Calculated properties

the reaction Al(Me-amd)(C2H5)* → Al(Me-amd)* + C2H5* on Al/Ni-terminated NiAl(110), Me-amd: N,N'-dimethylacetamidinate by r²SCAN+rVV10//rev-vdW-DF2 (remark: the same calculation in rev-vdW-DF2 missed its lab check) → barrier height from the adsorbed reactant to the transition state 0.86 eV
[Ge(C2H4NO2)(OH)5]²⁻(aq), octahedral, singlet, ligand bound by 1 amine N; ligand, in any protonation state: glycinate by B3LYP-D4/C-PCM with no outer waters → length of the O–H bond to the most positive H atom 0.968 angstrom, vibrational zero-point energy 359.8 kJ mol⁻¹, coordination number of Ge 6
elementary step WO2I2* + * → WO2I* + I* on W(110) by rev-vdW-DF2 (remark: this method missed its lab check) → barrier height from the adsorbed reactant to the transition state 0.18 eV, TS energy vs. gas-phase reactant -5.24 eV
adsorbed MoF5 on Si-terminated tetragonal MoSi2(112) by rev-vdW-DF2 (remark: this method missed its lab check) → adsorption energy (negative values indicate binding) -2.75 eV, formation energy, ΔE_form, using solid Mo, HF gas and H2 gas as references -3.37 eV
elementary step C2H5* + * → C2H4* + H* on Mo(321) by harmonic transition-state theory on rev-vdW-DF2 (remark: this method missed its lab check on barriers) → log₁₀ of the forward rate constant k_f (s⁻¹) at 200 °C 11.9, log₁₀ of the forward rate constant k_f (s⁻¹) at 300 °C 12.1, log₁₀ of the forward rate constant k_f (s⁻¹) at 400 °C 12.3, log10 of the backward rate constant in site⁻¹ s⁻¹ at 300 °C and unit coverages 7.9
dicobalt hexacarbonyl tert-butylacetylene adsorbed on amorphous Si3N4 with 4.3 NH2 and 4.3 NH per nm², coverage 0.43 per nm², intact by ωB97M-V//r²SCAN+rVV10 (remark: not checked against measurements; one small patch, and a learned potential made the glass; the surface is metastable, as it has a lower form) → E_ads (negative for stable adsorption) -0.94 eV
PtSi (space group Pnma), Cl on Si's site by r²SCAN + defect scattering theory (remark: not checked against measurements; the crystal distorts easily, so it may depend on the cell) → average residual resistivity per at.% over crystal directions, dilute limit 51.7 μΩ cm per at.%
B2H6 adsorbed on bare α-Al2O3(0001), coverage 0.73 per nm², intact by r²SCAN+rVV10 → E_def,surf 0.11 eV, deformation energy of the adsorbate 0.06 eV, adsorbate-surface interaction energy relative to the deformed fragments -0.83 eV, nonlocal dispersion contribution to the adsorption energy -0.21 eV
osmium (space group P6_3/mmc), vacancy-assisted W migration, on Os's site, paired with a vacancy of Os by DFT (r2SCAN) → q_Bader(W) at the transition state 1.04 e, magnetic moment of W at the transition state 0.0 μB, transition-state relaxation volume 0.9 Å³, nearest tungsten-osmium distance at the transition state 2.67 angstrom
gas-phase dissociative electron attachment e⁻ + GeH3(NMe2) → GeH2(NMe2)⁻ + H by B2GP-PLYP-D3(BJ)//ωB97X-D3(BJ) (remark: not checked against measurements) → thermochemical threshold E_th(0 K) 1.84 eV
amorphous multicomponent oxide with In, Ga and Zn cations in a mole ratio of 5:1:6, Zn atom (bonded to 4 O; 2.87 Å from the defect) at an O vacancy holding two H (charge +2; as one H on metal and a hydroxyl; the missing O was bonded to 1 In, 1 Ga and 1 Zn; nearest metals Zn at 1.7 Å, Ga at 2.0 Å, In at 2.8 Å, Zn at 3.3 Å and Zn at 3.3 Å) by DFT (r2SCAN) (remark: not checked against measurements; a learned potential made the glass; without the cell's charged background, about 0.2 eV higher per unit of positive charge; with the core hole its sign may differ) → Zn 1s XPS binding energy shift (initial-state approximation) referenced to the mean of all Zn sites in the defect-free film 0.17 eV, initial-state ΔBE(Zn 1s) vs. the same atom without the defect 0.42 eV
InGaZnO4 in the amorphous phase, O atom (bonded to 1 In, 1 Ga and 2 Zn; 2.95 Å from the defect) at an O vacancy (charge +2; the missing O was bonded to 2 In and 1 Zn; nearest metals Zn at 2.1 Å, In at 2.2 Å, In at 2.4 Å, Ga at 3.1 Å and Ga at 3.4 Å) by DFT (r2SCAN) (remark: not checked against measurements; a learned potential made the glass; without the cell's charged background, about 0.2 eV higher per unit of positive charge; with the core hole its sign may differ) → O 1s XPS binding energy shift (initial-state approximation) referenced to the mean of all O sites in the defect-free film 0.14 eV, initial-state ΔBE(O 1s) vs. the same atom without the defect 0.14 eV
BCl3 on clean GaN(10-10), coverage 1.01 per nm², reacted: split into BCl2 (on N) and Cl (on Ga), 1 B-Cl bond opened by rev-vdW-DF2//r²SCAN+rVV10 (remark: not checked against measurements; other products may be lower) → reactive adsorption energy relative to the gas-phase molecule (negative = exothermic) -2.94 eV
Ir(111) (clean surface), Mo atom (in MoO2; bonded to 2 O, and to 2 Ir of the surface) of the adsorbed product of the step MoO2Cl* → MoO2* + Cl* (earlier: MoO2Cl2 dissociates at its bond to Cl), coverage 0.98 per nm² by RPBE ΔSCF on r²SCAN+rVV10 geometries (remark: not checked against measurements; the product may have lower forms; less sure for a transition metal in a compound) → vacuum-referenced Mo 3d5/2 binding-energy shift (work function of the adsorbate-free surface added) vs. gas-phase MoO2Cl2 (Mo bonded to 2 O and 2 Cl) -4.95 eV
NiSi(010) (clean surface, Pnma indexing, b = shortest axis), surface Ni atom (bonded to 6 Si, and to Co of the adsorbate; 1.4 Å below the adsorbate-free surface's top heavy atom) beside intact adsorbed CoCp(CO)2, coverage 0.89 per nm² by PBEsol ΔSCF on r²SCAN+rVV10 geometries (remark: its lab check passed, but had no case like this; the thin slab distorts; the surface is metastable, as it has a lower form; partly dissociated, with a bond stretched by over 18%; its calibration, in a metal, may not carry over; a bond of the surface opens) → Fermi-referenced Ni 2p3/2 XPS binding energy calibrated to a single measured peak 853.40 eV
gaseous LuF3⁺, doublet, cation of: lutetium trifluoride by ωB97X-D3(BJ) → harmonic frequency 1 of 6 (lowest to highest) 100 cm⁻¹, harmonic frequency 2 of 6 (lowest to highest) 115 cm⁻¹, harmonic frequency 3 of 6 (lowest to highest) 329 cm⁻¹, harmonic frequency 4 of 6 (lowest to highest) 341 cm⁻¹, harmonic frequency 5 of 6 (lowest to highest) 545 cm⁻¹, harmonic frequency 6 of 6 (lowest to highest) 680 cm⁻¹